SrCaMgPAs (Cmc2_1, No. 36) by HSE06 -> lattice constant a 4.309 Å, lattice constant b 16.62 Å, lattice constant c 7.255 Å, density 3.297 g/cm³, mean distance to the nearest neighbour 2.757 Å, shortest distance from Mg to its first shell of neighbours 2.552 Å
SrMnIrAs2 (F222, No. 22), under uniaxial strain of +1.6% in the [001] direction by PBEsol -> lattice constant a 5.567 Å, lattice constant b 5.570 Å, lattice constant c 12.48 Å, density 8.318 g/cm³, mean distance to the nearest neighbour 2.602 Å, shortest distance from Ir to its first shell of neighbours 2.440 Å